Calculated properties

## Pd(acac)2 adsorbed on α-cristobalite SiO2(101) with 4.9 single silanols per nm², coverage 0.61 per nm², intact
RPBE-D3//r2SCAN+rVV10 results
remark: the same calculation in r2SCAN+rVV10 missed its lab check
E_ads (negative for stable adsorption): -1.38 eV

## amorphous In-Ga-Zn oxide (In:Ga:Zn = 3:1:1), O atom (bonded to 1 Ga and 2 Zn; 2.68 Å from the defect) at an O vacancy (charge +2; the missing O was bonded to 1 In and 3 Zn; nearest metals Zn at 2.2 Å, Zn at 2.6 Å, In at 2.7 Å, Zn at 2.7 Å and Zn at 3.3 Å)
LAK on r2SCAN geometries results
remark: such values missed their lab check; a learned potential made the glass
¹⁷O quadrupolar coupling constant C_Q: -3.74 MHz

## amorphous InGaZnO4 generated with a cooling rate of 3 K/ps, Ga atom (bonded to 5 O; 3.52 Å from the defect) at an O vacancy (charge 0; the missing O was bonded to 3 In and 1 Zn; nearest metals In at 1.4 Å, In at 2.0 Å, In at 2.7 Å, Zn at 2.7 Å and Ga at 3.1 Å)
r²SCAN results
remark: such values missed their lab check; a learned potential made the glass; it may ionize in a larger cell; the sign means little, as η is near 1
gallium-71 quadrupolar coupling C_Q: -17.3 MHz
quadrupole asymmetry parameter η: 0.99

## cubic Rh in Fm-3m, No. 225, Cu diffusion by exchange with a vacancy, on Rh's site, paired with a vacancy of Rh
r²SCAN results
remark: this method missed its lab check on differences between solutes
intrinsic diffusion activation energy (equilibrium vacancies): 3.46 eV
activation energy of diffusion at a fixed vacancy concentration: 1.62 eV

## pristine NiSi(010) in the Pnma setting with b as the smallest lattice parameter, O atom (bonded to H and C, and to Ni of the surface) of intact adsorbed EtCOOH, coverage 0.89 per nm²
PBEsol ΔSCF on r2SCAN+rVV10 geometries results
remark: not checked against measurements; the thin slab distorts; the surface is metastable, as it has a lower form; at best metastable, as a reacted form is lower; a bond of the surface opens
core-level O 1s binding-energy shift (relative to O bonded to H and C in gaseous EtCOOH, after adding the adsorbate-free surface's work function): -2.85 eV

## Si dangling bond with two N and one O back bonds near the Si(001)/Si4O5N2 interface, 1.9 Å into the amorphous Si4O5N2 from interface 1, total charge 0, reaction: Si-H + NH3 → Si-NH2 + H2
r²SCAN results
remark: one path at one site in one model; a route with other bond changes is lower; an end point may not be fully relaxed; more than one step, with one saddle converged; the path dips below its start; only H's modes are counted; not checked against measurements
forward-barrier shift from zero-point motion with hydrogen: -0.178 eV
forward-barrier shift from zero-point motion with deuterium: -0.126 eV
zero-point correction to the reverse barrier with hydrogen: 0.065 eV
ZPE correction to the reverse activation energy (D): 0.046 eV
ZPE correction to the reaction energy (H): -0.243 eV
ZPE(final state) − ZPE(initial state), D isotope: -0.172 eV

## CH3CC(ads) → CH2CC(ads) + H(ads) on Si-terminated RhSi(011) (MnP type, axes b < a < c)
harmonic transition-state theory on r2SCAN+rVV10//rev-vdW-DF2 results
remark: the same calculation in rev-vdW-DF2 missed its lab check on barriers
lg(k_fwd/s⁻¹) at 200 °C: -6.2
lg(k_fwd/s⁻¹) at 300 °C: -2.8
lg(k_fwd/s⁻¹) at 400 °C: -0.5
300 °C reverse rate constant per site at unit coverages, log10(k/s⁻¹): 3.3

## TS1 for Ge-Sn hydrolysis of Ge(OH)3-SnH3 (GeSn cluster model) in water, 3 further explicit waters, in pure water, associative path; at this point: Ge-O forms and 2 H transfers
B3LYP-D4/C-PCM results
Ge-Sn bond distance (bond to the leaving group): 2.632 Å
magnitude of the unstable-mode frequency: 745 cm^-1
d(Ge–O) of the forming bond: 2.013 Å
attack angle relative to the bond to the leaving group: 92 °

## 0.25 ML O(fcc)/Ir(111)-(2×2), C atom (in CO; bonded to O, and to O and Ir of the surface) of reacted dicobalt hexacarbonyl tert-butylacetylene (split into C10H10Co2O4 (on Ir), CO (on Ir and O) and CO2 (with O from the slab, with no bond to the surface)), coverage 0.98 per nm²
PBEsol ΔSCF on r2SCAN+rVV10 geometries results
remark: its lab check passed, but had no case like this; other products may be lower
C 1s core-level binding energy (CLBE, Fermi-level reference, aligned to one measured peak): 286.29 eV

## CsCl-type RhAl(110) / CsCl-type IrAl(110) junction, listed from the bottom up, strained by up to 0.3%, close-packed rows parallel
r2SCAN + Landauer transport results
remark: this method missed its lab check on sharp joins of pure metals; an idealized interface
areal resistance: 1.77 fΩ m²
mean electron reflection coefficient for incidence from the bottom RhAl layer: 46.3 %
mean backscattering probability for electrons from the upper IrAl: 30.8 %
Landauer conductance per unit area: 0.2181 ×10¹⁵ S/m²

## gaseous SiMeF, name: fluoro(methyl)silicon
r2SCAN-D4//ωB97X-D3(BJ) results
remark: not checked against measurements
ionisation energy (vertical): 8.83 eV
adiabatic ionization energy: 8.53 eV
EA_vert: 0.47 eV
first VDE of the corresponding monoanion: 0.69 eV

## cubic BAs in F-43m, No. 216, Sn substituting for B (Sn_B), charge +1, no free-carrier scattering
PBEsol (partly with r2SCAN force constants) + T-matrix and Boltzmann transport results
remark: the same calculation in r2SCAN missed its lab check on dopants that give free carriers; from a small supercell, whose images affect the defect strongly
lattice thermal conductivity (LTC) with 1 × 10^17 defects/cm^3 at T = 300 K: 1230 W/mK
300 K lattice thermal conductivity at a defect density of 1E18 cm-3: 1070 W/mK
κph (T = 300 K, n_def = 1 × 10¹⁹ cm⁻³): 525 W/mK
300 K lattice thermal conductivity at a defect density of 1E20 cm-3: 142 W/mK
κph (T = 300 K, n_def = 1 × 10²¹ cm⁻³): 42.5 W/mK

## cubic CoSi in P213, No. 198, Rh substituting for Si (Rh_Si)
r²SCAN results
remark: it's magnetic in only some functionals
point-defect relaxation volume from a 216-site supercell calculation: 7.5 Å³
d_min(defect–Co): 2.49 Å
Bader charge on the Rh point-defect atom: -0.56 e
local magnetic moment of the Rh defect atom, positive when parallel to the cell's total moment: 0.20 μ_B

## amorphous SiBCN containing 8 atomic percent hydrogen (modeled as Si28B24N54C8H10), reaction B-N + H2 → B-H + H-N of one molecule with one B-N bond, at one 1.46 Å bond picked for a low transition state, with the attacked B bonded to 1 N and 2 C, and the leaving N to 1 B and 2 Si at angles of 98° and 130° to the bond
transition-state theory on r2SCAN+rVV10 results
remark: not checked against measurements; the glass is a bond-switching model; this glass's gap and easiest reactions may be those of defects; the attacked bond doesn't fully break; no tunnelling or back reaction
log10 of the rate constant in s⁻¹ from the pre-reaction complex at 400 °C: 0.5
log10 per-bond rate (s⁻¹, equilibrated with 1 bar of gas, 400 °C): -1.8
log10 of the rate constant in s⁻¹ from the pre-reaction complex at 900 °C: 4.1
log10 per-bond rate (s⁻¹, equilibrated with 1 bar of gas, 900 °C): 1.7

## elementary step cyclo[C(CHC)CCCHCH]* → cyclo[CCCCHCH]* + CHC* over Ru(10-15)
r2SCAN+rVV10//rev-vdW-DF2 results
remark: not checked against measurements
reaction energy with each species adsorbed separately: 0.02 eV

## interstitial H near the interface of nitrided SiO2 on the polar faces of 4H-SiC, 1.2 Å into the amorphous SiO2 from interface 2, the C face, (000-1), of 4H-SiC against nitrided SiO2, bonded to 1 N at charge +1, bonded to 1 O at charge -1, Fermi level at the VBM of 4H-SiC, against H2 molecules
HISS results
remark: one site in one model; the H stays a proton, with its electrons on the stack's own atoms; not checked against measurements
E_form(q = 0): 0.70 eV
E_form(q = -1): 2.98 eV

## beta-Si3N4, C substituting for Si (C_Si), charge +1, spin 1/2, about Cs symmetry, nucleus: N with 2 Si at 1.72 to 1.73 Å, with the most spin
HSE results
p-orbital spin population in the atom's PAW sphere: 0.512 electrons

## gas-phase DEA pathway of InF(OH) with InF⁻ as the ionic fragment and OH as the neutral fragment
ωB97M-V//ωB97X-D3(BJ) results
remark: not checked against measurements
0 K thermochemical threshold energy: 1.30 eV

## amorphous HfO2 with 6.7 OH/nm², reaction OH* + HCOOH → O2CH* + H2O, 1.19 nm² cell, gas at 10 Pa
transition-state theory on HSE06-D3(BJ)//r2SCAN+rVV10 results
remark: r2SCAN+rVV10 missed its lab check on sticking probabilities; an upper limit; no saddle was found; one patch of a glass that a learned potential made
base-10 logarithm of the reactive sticking coefficient, 250 °C: 0.0

## gas-phase dissociative ionization e⁻ + WCpH → WH + Cp⁺ + 2 e⁻
ωB97M-V//ωB97X-D3(BJ) results
remark: not checked against measurements
0 K thermochemical threshold energy: 12.45 eV

## c-Si, Ga-vacancy pair (Ga_Si–V_Si), net spin 0 μB at charge +1 and 1 μB at charge 0
HSE results
total mass-weighted distortion ΔQ (+1/0): 3.11 amu^½ Å
maximum ionic displacement between the +1 and 0 charge states: 0.31 Å

## O-modified H:Si0.5Ge0.5(100)-(2×1) (0.8 O adsorbed per nm², initially one H per dimer atom), removal of one surface atom as SiO(g), 1.23 nm² cell
rev-vdW-DF2//r2SCAN+rVV10 results
remark: not checked against measurements; a rebuilt layer, which a real surface needn't reach; an upper bound; one random arrangement of the alloy
ΔE_removal at the most favorable site found, with any ligands drawn from the surface: 4.07 eV

## gas-phase dissociation AsMe2 → AsMe + CH3
B2GP-PLYP-D3(BJ)//ωB97X-D3(BJ) results
remark: not checked against measurements
bond dissociation energy D_0: 2.47 eV

## titanium silicate model compound Si(OH)3-OTi(OH)3 undergoing Si–O cleavage by HF2⁻ in aqueous medium, 3 further explicit waters, etchant at 1 mol/L, associative path
ωB97M-V/SMD//B3LYP-D4 results
remark: this method missed its lab check; the metal has fewer neighbors than in many solids, so may react far more easily than its film; the metal may hold too few waters; forms with a further bridge, which can be much lower, were left out
ΔG‡ at 25 °C (maximum rise in G from the reactants or any prior minimum): 49.4 kJ mol⁻¹
log10 of the reaction rate per bond in 1/s from the Eyring equation at 25 °C with 1 M etchant: 4.1

## the gas-phase reaction SnMe3(iPr-amd) → SnMe3 + iPr-amd, iPr-amd: N,N'-diisopropylacetamidinato
ωB97M(2)//PBE0-D3(BJ) results
remark: not checked against measurements
bond dissociation enthalpy (BDE) at 298 K: 314.3 kJ mol⁻¹

## overall reaction 2 Ru(CO)4(g) + 3 SiH3N(CH3)2(g) → Ru2Si3(s) + 3 CH3NCH2(g) + 8 CO(g) + 6 H2(g)
optB88-vdW//rev-vdW-DF2 results
remark: this method missed its lab check, putting depositions too far uphill
electronic reaction energy ΔEr: 5.20 eV
ΔrG at 200 °C, pi = 1 bar for every gas: -3.10 eV
ΔrG at 300 °C, pi = 1 bar for every gas: -4.61 eV
ΔrG at 400 °C, pi = 1 bar for every gas: -6.11 eV

## Br-covered Ge(001)-2×1, reaction H(g) + Br* → HBr(g) (abstraction by a radical) at a surface Ge atom, 2.56 nm² cell
HSE06-D3(BJ)//r2SCAN+rVV10 results
remark: r2SCAN+rVV10 missed its lab check on barriers; no saddle was found
overall kinetic barrier for reaction and desorption (largest cumulative climb between any state and a later one): 0.38 eV

## CuAu-ordered GaAlAs2 in P-4m2, Hf on Ga's site, an ordered alloy
r2SCAN with HSE06 band edges results
remark: such peaks were too low in GaN; this method missed its lab check on levels
vertical emission energy for radiative hole capture by the 0 state: 1.35 eV

## wurtzite AlN with Sc on 25% of the cation sites, (0001) film at -3% biaxial strain, one quasi-random Al36Sc12N48 cell, uniform polarization reversal through the layered hexagonal structure
HSE06 on r2SCAN+rVV10 geometries results
remark: not checked against measurements
polarisation switching barrier: 523.5 meV per formula unit

## hexagonal Re in P63/mmc, No. 194, Ta impurity
r²SCAN results
remark: this method missed its lab check on differences between solutes
equilibrium activation energy for diffusion by the vacancy mechanism, relative to its most stable site: 4.65 eV

## reaction MoH2(Cp)* → MoH(Cp)* + H* on Mo(321)
optB88-vdW//rev-vdW-DF2 results
remark: the same calculation in rev-vdW-DF2 missed its lab check; the barrier may be far too high, as the path may not begin at the reactant's lowest pose
activation barrier relative to the adsorbed reactant: 0.24 eV

## an isolated pair of neutral Ne and Ir atoms, lowest electronic state found, head-on collision, by centre-of-mass energy
scalar-relativistic MP2 results
remark: not checked against measurements; lacks spin-orbit coupling, which matters here
turning-point distance for a collision energy of 3 eV: 1.771 Å
turning-point distance for a collision energy of 10 eV: 1.453 Å
turning-point distance for a collision energy of 30 eV: 1.216 Å